Simulation summary

## Ta5Pd (space group P4/mmm, no. 123), (110) slab, film thickness 4.6 Å
DFT (PBEsol) results
surface energy σ: 2.57 J m-2

## MnFe3Ni (space group R3m, no. 160), (11-20) slab, film thickness 6.1 Å
PET-OMat-S (machine-learned potential) results
surface energy σ: 2.51 J m-2

## Co3PdNi (space group Cmcm, no. 63), (001) slab, film thickness 8.1 Å
r2SCAN+rVV10 results
remark: doubtful: it includes the strain energy of another functional's geometry
surface energy σ: 2.27 J m-2

## RhPt2Pd8 (space group C2/m, no. 12), (001) slab, film thickness 11.8 Å
DFT (r2SCAN) results
surface energy σ: 2.01 J m-2

## KLiS (space group P4/nmm, no. 129), (100) slab, film thickness 8.5 Å
DFT (r2SCAN) results
surface energy σ: 0.47 J m-2

## Ca5LaN4 (space group C2/m), (100) surface, 7.6 Å film
hybrid DFT (HSE06) results
remark: doubtful: it includes the strain energy of another functional's geometry
surface energy σ: 0.61 J m-2

## In6GaSn2 (space group C2/m, no. 12), (100) slab, film thickness 18.6 Å
DFT (r2SCAN) results
surface energy σ: 0.41 J m-2

## Y2PdGe (space group P21/m, no. 11), (001) slab, film thickness 14.5 Å
r2SCAN+SOC results
remark: doubtful: it includes the strain energy of another functional's geometry
surface energy σ: 1.31 J m-2

## Hf2CuIn (space group I4/mmm, no. 139), (100) slab, film thickness 6.6 Å
hybrid DFT (HSE06) results
remark: doubtful: it includes the strain energy of another functional's geometry
surface energy σ: 1.77 J m-2

## Ni8SnAs2 (space group P-1), (100) surface, 8.2 Å film
hybrid DFT (HSE06) results
remark: doubtful: it includes the strain energy of another functional's geometry
surface energy σ: 1.48 J m-2

## Y2NBi (space group P4/nmm, no. 129), (100) slab, film thickness 11.3 Å
hybrid DFT (HSE06) results
remark: doubtful: it includes the strain energy of another functional's geometry
surface energy σ: 1.09 J m-2

## Ni3AuZn2 (space group P4/mmm), (110) surface, 5.9 Å film
optPBE-vdW results
remark: doubtful: it includes the strain energy of another functional's geometry
surface energy σ: 1.45 J m-2

## Cd2SPo (space group I-42d, no. 122), (110) slab, film thickness 4.4 Å
DFT (PBEsol) results
surface energy σ: 0.23 J m-2

## K2S2O5 (space group P21/m, no. 11), (010) slab, film thickness 6.1 Å
hybrid DFT (HSE06) results
surface energy σ: 0.26 J m-2

## Pt7Ag2 (space group P-31m, no. 162), (0001) slab, film thickness 20.7 Å
hybrid DFT (HSE06) results
remark: doubtful: it includes the strain energy of another functional's geometry
surface energy σ: 1.29 J m-2

## HfZr2Ag (space group P4/mmm), (110) surface, 8.9 Å film
DFT (r2SCAN) results
surface energy σ: 1.76 J m-2

## HfPdNi (space group I4mm, no. 107), (110) slab, film thickness 6.9 Å
mBEEF results
remark: doubtful: it includes the strain energy of another functional's geometry
surface energy σ: 1.55 J m-2

## CaMg5Cu2 (space group Immm), (010) surface, 8.2 Å film
r2SCAN+rVV10 results
surface energy σ: 0.90 J m-2

## ZrTiMoPd (space group F-43m), (110) surface, 6.8 Å film
DFT (PBEsol) results
surface energy σ: 2.24 J m-2

## TaIr (space group P4/mmm, no. 123), (110) slab, film thickness 6.0 Å
r2SCAN+SOC results
surface energy σ: 3.16 J m-2

## BiSb3Te6 (space group P21/m, no. 11), (010) slab, film thickness 4.3 Å
PET-MAD-S 1.6 (machine-learned potential) results
surface energy σ: 0.19 J m-2

## Na3ScF6 (space group P21/c), (001) surface, 8.1 Å film
HISS results
remark: doubtful: it includes the strain energy of another functional's geometry
surface energy σ: 0.40 J m-2

## ZrAuGa (space group Pnma, no. 62), (110) slab, film thickness 5.2 Å
DFT (PBEsol) results
surface energy σ: 1.67 J m-2

## Sc3GeS2 (space group Immm), (001) surface, 22.3 Å film
r2SCAN+SOC results
remark: doubtful: it includes the strain energy of another functional's geometry
surface energy σ: 1.14 J m-2

## InAl3P4 (space group Cm, no. 8), (010) slab, film thickness 9.8 Å
mBEEF results
remark: doubtful: it includes the strain energy of another functional's geometry
surface energy σ: 0.78 J m-2

## Hf2TiN2 (space group C2/m, no. 12), (001) slab, film thickness 11.3 Å
PET-OMat-S (machine-learned potential) results
surface energy σ: 2.02 J m-2

## Mg3PtAu2 (space group P4/mmm, no. 123), (110) slab, film thickness 6.7 Å
WC results
remark: doubtful: it includes the strain energy of another functional's geometry
surface energy σ: 1.28 J m-2

## Mg4NiCu2 (space group R-3m), (0001) surface, 7.0 Å film
DFT (r2SCAN) results
surface energy σ: 0.89 J m-2

## NbCo2Ni (space group R-3m), (0001) surface, 18.5 Å film
DFT (PBEsol) results
surface energy σ: 3.09 J m-2

## Hg5SeTe4 (space group Cm, no. 8), (010) slab, film thickness 4.6 Å
PBEsol+D3 results
remark: doubtful: it includes the strain energy of another functional's geometry
surface energy σ: 0.34 J m-2

## FeIr2Ni8 (space group C2/m, no. 12), (110) slab, film thickness 10.3 Å
DFT (PBEsol) results
surface energy σ: 2.98 J m-2

## Mn2Pd3Au6 (space group C2/m, no. 12), (001) slab, film thickness 9.8 Å
DFT (r2SCAN) results
surface energy σ: 1.43 J m-2